Simulation summary

## Ag1 Al1 [I4mm, no. 107], neutral missing Ag atom (site 2 of 4), 24-atom cell, Al-rich
PET-MAD-S 1.6 (machine-learned potential) results
formation energy: 0.77 eV

## β-MoB2 [R-3m, no. 166], Sn substitutional on Mo, 1 in 8
DFT-HSE06 results
density of states within about 0.4 eV of the Fermi level: 0.187 states/eV per atom

## B3AlNP3 [Amm2]
DFT-r2SCAN results
lattice constant a: 3.194 Å
lattice constant b: 6.417 Å
lattice constant c: 9.180 Å
density: 2.936 g/cm³
mean distance to the nearest neighbour: 1.824 Å
mean distance from P to its 3 nearest neighbours: 1.973 Å

## Al1 Fe2 Ge1 [Fm-3m, no. 225], Cr substitutional on Fe, 1 in 16
DFT-PBEsol results
lattice constant a: 5.673 Å
mean distance from the doped site to its 8 nearest neighbours: 2.514 Å
change in volume per atom: 0.975 %

## LaZnPO [P4/nmm], (100) surface, 12.0 Å film
DFT (LDA) results
ionization energy: 4.05 eV

## hexagonal Ti5Si3, Nb substitutional on Ti (15-fold site), 5% Nb
DFT-r2SCAN results
lattice constant a: 7.456 Å
lattice constant c: 5.108 Å
mean distance from the doped site to its 15 nearest neighbours: 2.999 Å
change in volume per atom: 0.086 %

## Cu2 Mg1 S4 Sb1 [I-42m, no. 121], Au substitutional on Cu, 1 in 8
rev-vdW-DF2 results
remark: doubtful: the average over energy may be far from the value at the Fermi level itself, and can even change the other way
density of states within about 0.4 eV of the Fermi level: 0.335 states/eV per atom

## Au1 Ca2 N1 Ni1 [P4/mmm, no. 123], neutral missing N atom, 30-atom cell, from the pure elements
PET-OMat-S (machine-learned potential) results
formation energy: 2.52 eV

## Cr3 Ga1 Mg2 S8 [R-3m, no. 166], neutral Cr-on-Mg antisite defect, 28-atom cell
DFT-r2SCAN results
remark: not the ground state
net spin moment of the cell: 22 μB
largest spin moment on one atom: 3.445 μB

## Al2 Ca1 Mg2 N4 [Cm, no. 8]
AM05 results
theoretical widest gap near the Fermi level: 2.277 eV
theoretical gap between filled and empty levels: 2.277 eV

## scheelite-type CaMoO4, Pd substitutional on Mo, 1 in 4
DFT-HSE06 results
theoretical gap between filled and empty levels: 2.247 eV

## As3 Ca4 H4 P1 Zn4 [Cm, no. 8]
DFT-r2SCAN results
density: 4.027 g/cm³
mean distance to the nearest neighbour: 2.065 Å
lattice constant a: 20.65 Å
lattice constant b: 4.090 Å
lattice constant c: 7.084 Å
β of the conventional cell: 110.1 °

## Ga1 Rh5 S8 [I-4m2, no. 119], neutral missing Rh atom (4-fold site), 28-atom cell
DFT-r2SCAN results
density of states within about 0.4 eV of the Fermi level: 0.396 states/eV per atom

## O2 Pd1 Rb2 [Immm, no. 71]
DFT-HSE06 results
formation energy: -0.98 eV/atom

## Nb2 O6 Sr1 Ta2 [P4/mmm, no. 123], neutral missing O atom (3-fold site), 33-atom cell, from the pure elements
r2SCAN+rVV10 results
formation energy: 6.57 eV

## Mg1 Te3 Zn2(110) slab [C2221, no. 20], 5.9 Å film
HISS results
electron affinity: 3.30 eV